First-principles data

Calculations on loss of one I atom from adsorbed SiBr2I to the surface, forming SiBr2* and I*, on Si-terminated NbSi2(10-12) with harmonic transition-state theory on optB88-vdW//rev-vdW-DF2 (remark: the same calculation in rev-vdW-DF2 missed its lab check on barriers) yield a log10 of the rate constant of the forward reaction in s⁻¹ at 200 °C of 11.7, a log10 of the rate constant of the forward reaction in s⁻¹ at 300 °C of 11.9, a log10 of the rate constant of the forward reaction in s⁻¹ at 400 °C of 11.9 and a log10 of the reverse rate constant in s⁻¹ at 300 °C, per site at unit coverages of 8.7.

With harmonic transition-state theory on rev-vdW-DF2, we obtain for the reaction Ti(CH3)2Cp2* + H* → Ti(CH3)Cp2* + CH4* on Al-terminated Al3Ti(110) (remark: this method missed its lab check on barriers) a log10 of the forward rate constant in s⁻¹ at 200 °C, per site at unit coverages of -0.5, a log10 of the forward rate constant in s⁻¹ at 300 °C, per site at unit coverages of 2.0, a log10 of the forward rate constant in s⁻¹ at 400 °C, per site at unit coverages of 3.8 and a log10 of the reverse rate constant in s⁻¹ at 300 °C, per site at unit coverages of -7.2.

Calculations on loss of one H atom from adsorbed CH3CHCH to the surface, forming CH2CHCH* and H*, on Al-terminated RuAl(100) with harmonic transition-state theory on optB88-vdW//rev-vdW-DF2 (remark: the same calculation in rev-vdW-DF2 missed its lab check on barriers) yield a log10 of the rate constant of the forward reaction in s⁻¹ at 200 °C of -2.6, a log10 of the rate constant of the forward reaction in s⁻¹ at 300 °C of -0.2, a log10 of the rate constant of the forward reaction in s⁻¹ at 400 °C of 1.6 and a log10 of the reverse rate constant in s⁻¹ at 300 °C, per site at unit coverages of 1.0.

With harmonic transition-state theory on rev-vdW-DF2, we obtain for the surface reaction NH3(ads) + Cl(ads) → NH2(ads) + HCl(ads) on the Si-terminated (011) surface of MnP-type RhSi (lattice parameters b < a < c) (remark: this method missed its lab check on barriers; a lower minimum lies just before the saddle) a log10 of the forward rate constant in s⁻¹ at 200 °C, per site at unit coverages of 1.5, a log10 of the forward rate constant in s⁻¹ at 300 °C, per site at unit coverages of 3.7 and a log10 of the forward rate constant in s⁻¹ at 400 °C, per site at unit coverages of 5.2.

Calculations on loss of one H atom from adsorbed CCHC to the surface, forming CCC* and H*, on Al-terminated Al3Ta(110) with harmonic transition-state theory on rev-vdW-DF2 (remark: this method missed its lab check on barriers) yield a log10 of the rate constant of the forward reaction in s⁻¹ at 200 °C of 0.2, a log10 of the rate constant of the forward reaction in s⁻¹ at 300 °C of 2.5, a log10 of the rate constant of the forward reaction in s⁻¹ at 400 °C of 4.1 and a log10 of the reverse rate constant in s⁻¹ at 300 °C, per site at unit coverages of 2.2.

Calculations on the reaction Mo((CH3)3CN)* + O* → Mo(CH3C(CH2)(CH3)N)* + OH* on Mo(110) with harmonic transition-state theory on r2SCAN+rVV10//rev-vdW-DF2 (remark: the same calculation in rev-vdW-DF2 missed its lab check on barriers; a bond is so stretched that an adsorbate may be little more than its pieces; a ligand is bound by another atom than usual; the barrier may be far too high, as the path may not begin at the reactant's lowest pose) yield a log10 of the forward rate constant in s⁻¹ at 200 °C, per site at unit coverages of -5.8, a log10 of the forward rate constant in s⁻¹ at 300 °C, per site at unit coverages of -2.6 and a log10 of the forward rate constant in s⁻¹ at 400 °C, per site at unit coverages of -0.3.

Calculations on surface reaction Ru(CH3C(CH)C(CH2)CH3)(CO)3* = Ru(CO)3* + CH3C(CH)C(CH2)CH3* at Ru(10-15) with harmonic transition-state theory on rev-vdW-DF2 (remark: this method missed its lab check on barriers) yield a log10 of the rate constant of the forward reaction in s⁻¹ at 200 °C of 8.1, a log10 of the rate constant of the forward reaction in s⁻¹ at 300 °C of 8.9, a log10 of the rate constant of the forward reaction in s⁻¹ at 400 °C of 9.5 and a log10 of the reverse rate constant in s⁻¹ at 300 °C, per site at unit coverages of 7.7.

With harmonic transition-state theory on rev-vdW-DF2, we obtain for scission of surface-bound CH3NH into surface-bound CH3 and NH on the Co/Si termination of CoSi2(110) (remark: this method missed its lab check on barriers) a log10 of the rate constant of the forward reaction in s⁻¹ at 200 °C of -8.4, a log10 of the rate constant of the forward reaction in s⁻¹ at 300 °C of -4.6, a log10 of the rate constant of the forward reaction in s⁻¹ at 400 °C of -1.9 and a log10 of the reverse rate constant in s⁻¹ at 300 °C, per site at unit coverages of -7.9.

With harmonic transition-state theory on RPBE//rev-vdW-DF2, we obtain for the dissociation of adsorbed CH2OH into adsorbed CH2 and OH on the Si-terminated Mo3Si(110) surface a log10 of the rate constant of the forward reaction in s⁻¹ at 200 °C of 8.4, a log10 of the rate constant of the forward reaction in s⁻¹ at 300 °C of 9.2, a log10 of the rate constant of the forward reaction in s⁻¹ at 400 °C of 9.8 and a log10 of the reverse rate constant in s⁻¹ at 300 °C, per site at unit coverages of 0.4.

Calculations on the reaction NiCp(NO)* + H* → Ni(NO)* + CpH* on Al/Ni-terminated NiAl(110) with harmonic transition-state theory on r2SCAN+rVV10//rev-vdW-DF2 (remark: the same calculation in rev-vdW-DF2 missed its lab check on barriers; the saddle is only one stage's, and another may be higher; DFT didn't follow the whole path) yield a log10 of the forward rate constant in s⁻¹ at 200 °C, per site at unit coverages of -13.3, a log10 of the forward rate constant in s⁻¹ at 300 °C, per site at unit coverages of -8.5, a log10 of the forward rate constant in s⁻¹ at 400 °C, per site at unit coverages of -5.1 and a log10 of the reverse rate constant in s⁻¹ at 300 °C, per site at unit coverages of 6.3.

With harmonic transition-state theory on r2SCAN+rVV10//rev-vdW-DF2, we obtain for the surface step Ir(CH2CHCH2)2* + O* → Ir(CH2CHCH2)(CH2CHCH)* + OH* on the (111) face of iridium (remark: the same calculation in rev-vdW-DF2 missed its lab check on barriers; the barrier may be far too high, as the path may not begin at the reactant's lowest pose) a log10 of the forward rate constant in s⁻¹ at 200 °C, per site at unit coverages of -1.6, a log10 of the forward rate constant in s⁻¹ at 300 °C, per site at unit coverages of 1.0, a log10 of the forward rate constant in s⁻¹ at 400 °C, per site at unit coverages of 2.9 and a log10 of the reverse rate constant in s⁻¹ at 300 °C, per site at unit coverages of -0.6.

Calculations on the elementary step Mo(NH)(OH)Cl* → Mo(NH)(OH)* + Cl* on β-Mo2N(001) (Mo/N termination) with harmonic transition-state theory on rev-vdW-DF2 (remark: this method missed its lab check on barriers) yield a log10 of the rate constant of the forward reaction in s⁻¹ at 200 °C of 11.6, a log10 of the rate constant of the forward reaction in s⁻¹ at 300 °C of 11.8, a log10 of the rate constant of the forward reaction in s⁻¹ at 400 °C of 11.9 and a log10 of the reverse rate constant in s⁻¹ at 300 °C, per site at unit coverages of 9.2.

Calculations on the reaction Sc(CH3NC(CH3)NCH2)(Me-amd)* → Sc(Me-amd)* + CH3NC(CH3)NCH2* on Sc/Si-terminated ScSi(010) (axes c < a < b) (Me-amd: N,N'-dimethylacetamidinate) with harmonic transition-state theory on rev-vdW-DF2 (remark: this method missed its lab check on barriers; the program warned about an electronic state) yield a log10 of the rate constant of the forward reaction in s⁻¹ at 200 °C of -9.7, a log10 of the rate constant of the forward reaction in s⁻¹ at 300 °C of -5.8, a log10 of the rate constant of the forward reaction in s⁻¹ at 400 °C of -3.1 and a log10 of the reverse rate constant in s⁻¹ at 300 °C, per site at unit coverages of 8.5.

Calculations on bond scission in C2H6* yielding C2H5* + H* on hexagonal MoSi2(10-11) terminated by Si atoms with harmonic transition-state theory on optB88-vdW//rev-vdW-DF2 (remark: the same calculation in rev-vdW-DF2 missed its lab check on barriers) yield a log10 of the rate constant of the forward reaction in s⁻¹ at 200 °C of -3.6, a log10 of the rate constant of the forward reaction in s⁻¹ at 300 °C of -1.1, a log10 of the rate constant of the forward reaction in s⁻¹ at 400 °C of 0.6, a log10 of the reverse rate constant in s⁻¹ at 300 °C, per site at unit coverages of -2.2 and a log10 of the reactive sticking coefficient at 300 °C of -12.5.

Calculations on the reaction SiH3Cl* → SiH3* + Cl* on Si-terminated C54-TiSi2(111) precovered with 10.3 Cl per nm² (1.36 nm² cell) with harmonic transition-state theory on rev-vdW-DF2 (remark: this method missed its lab check on clean surfaces' barriers; the surface itself rearranges; the layer rearranges into a lower form than its reference; the layer has a lower arrangement that the search missed; the barrier may be too high, as the path starts above the reactants' lowest state; counts from the reactant's rearranged layer; the top may be too high, as its layer is in a higher form than the reactant's; may include a further rebuilding of the surface) yield a log10 of the rate constant of the forward reaction in s⁻¹ at 200 °C of -14.6, a log10 of the rate constant of the forward reaction in s⁻¹ at 300 °C of -10.2, a log10 of the rate constant of the forward reaction in s⁻¹ at 400 °C of -7.2 and a log10 of the reverse rate constant in s⁻¹ at 300 °C, per site at unit coverages of -2.0.

Calculations on the reaction AlF2I* → AlF2* + I* on Al-terminated γ-TiAl(110) with harmonic transition-state theory on optB88-vdW//rev-vdW-DF2 (remark: the same calculation in rev-vdW-DF2 missed its lab check on barriers) yield a log10 of the rate constant of the forward reaction in s⁻¹ at 200 °C of 10.0, a log10 of the rate constant of the forward reaction in s⁻¹ at 300 °C of 10.5, a log10 of the rate constant of the forward reaction in s⁻¹ at 400 °C of 10.8, a log10 of the reverse rate constant in s⁻¹ at 300 °C, per site at unit coverages of 12.2 and a log10 of the reactive sticking coefficient at 300 °C of 0.0.

With harmonic transition-state theory on rev-vdW-DF2, we obtain for the reaction Ni(Me-amd)* → Ni* + Me-amd* on Ni/Si-terminated NiSi(111) (Me-amd: N,N'-dimethylacetamidinate) (remark: this method missed its lab check on barriers) a log10 of the rate constant of the forward reaction in s⁻¹ at 200 °C of 5.7, a log10 of the rate constant of the forward reaction in s⁻¹ at 300 °C of 6.8, a log10 of the rate constant of the forward reaction in s⁻¹ at 400 °C of 7.6 and a log10 of the reverse rate constant in s⁻¹ at 300 °C, per site at unit coverages of 7.0.

With harmonic transition-state theory on RPBE//rev-vdW-DF2, we obtain for the surface reaction CHC_ads → C2_ads + H_ads on single-crystal W(110) a log10 of the rate constant of the forward reaction in s⁻¹ at 200 °C of 3.0, a log10 of the rate constant of the forward reaction in s⁻¹ at 300 °C of 4.9, a log10 of the rate constant of the forward reaction in s⁻¹ at 400 °C of 6.1 and a log10 of the reverse rate constant in s⁻¹ at 300 °C, per site at unit coverages of 3.0.

Calculations on CCN* dissociation into CN* and C* on Rh(211) with harmonic transition-state theory on RPBE//rev-vdW-DF2 yield a log10 of the rate constant of the forward reaction in s⁻¹ at 200 °C of 4.0, a log10 of the rate constant of the forward reaction in s⁻¹ at 300 °C of 5.5, a log10 of the rate constant of the forward reaction in s⁻¹ at 400 °C of 6.6 and a log10 of the reverse rate constant in s⁻¹ at 300 °C, per site at unit coverages of -3.1.

Calculations on the surface reaction BH3_ads → BH2_ads + H_ads on single-crystal Cu(111) with harmonic transition-state theory on RPBE//rev-vdW-DF2 yield a log10 of the rate constant of the forward reaction in s⁻¹ at 200 °C of 7.6, a log10 of the rate constant of the forward reaction in s⁻¹ at 300 °C of 8.6, a log10 of the rate constant of the forward reaction in s⁻¹ at 400 °C of 9.3, a log10 of the reverse rate constant in s⁻¹ at 300 °C, per site at unit coverages of 11.4 and a log10 of the reactive sticking coefficient at 300 °C of -0.6.

Calculations on the reaction CoO* → Co* + O* on Co(0001) with harmonic transition-state theory on rev-vdW-DF2 (remark: this method missed its lab check on barriers; the saddle has no imaginary mode on a rigid slab) yield a log10 of the rate constant of the forward reaction in s⁻¹ at 200 °C of 11.9, a log10 of the rate constant of the forward reaction in s⁻¹ at 300 °C of 12.0, a log10 of the rate constant of the forward reaction in s⁻¹ at 400 °C of 12.0 and a log10 of the reverse rate constant in s⁻¹ at 300 °C, per site at unit coverages of 9.9.

Calculations on CH4* dissociation to CH3* + H* on Ni-terminated δ-Ni2Si(100) (cell axes ordered b < a < c) with harmonic transition-state theory on r2SCAN+rVV10//rev-vdW-DF2 (remark: the same calculation in rev-vdW-DF2 missed its lab check on barriers) yield a log10 of the rate constant of the forward reaction in s⁻¹ at 200 °C of 4.1, a log10 of the rate constant of the forward reaction in s⁻¹ at 300 °C of 5.5, a log10 of the rate constant of the forward reaction in s⁻¹ at 400 °C of 6.4, a log10 of the reverse rate constant in s⁻¹ at 300 °C, per site at unit coverages of 8.4 and a log10 of the reactive sticking coefficient at 300 °C of -5.1.

With harmonic transition-state theory on rev-vdW-DF2, we obtain for COH(a) → CO(a) + H(a) on IrAl(110)-Al/Ir (remark: this method missed its lab check on barriers; the saddle is mainly another motion than the bond's breaking) a log10 of the rate constant of the forward reaction in s⁻¹ at 200 °C of 4.9, a log10 of the rate constant of the forward reaction in s⁻¹ at 300 °C of 6.4, a log10 of the rate constant of the forward reaction in s⁻¹ at 400 °C of 7.4 and a log10 of the reverse rate constant in s⁻¹ at 300 °C, per site at unit coverages of -8.7.

With harmonic transition-state theory on RPBE//rev-vdW-DF2, we obtain for the reaction 2 NH* → NH2* + N* on N/Ti-terminated TiN(100) a log10 of the forward rate constant in s⁻¹ at 200 °C, per site at unit coverages of -3.4, a log10 of the forward rate constant in s⁻¹ at 300 °C, per site at unit coverages of -0.7, a log10 of the forward rate constant in s⁻¹ at 400 °C, per site at unit coverages of 1.2 and a log10 of the reverse rate constant in s⁻¹ at 300 °C, per site at unit coverages of 5.6.